Computed values

Formula	Symmetry	System	Functional	Distance from cobalt to the furthest atom in its first coordination sphere [Å]	Volume change [%]
CoCu2Al3	Fmm2	at 2.5 GPa	PBEsol	3.100	-2.425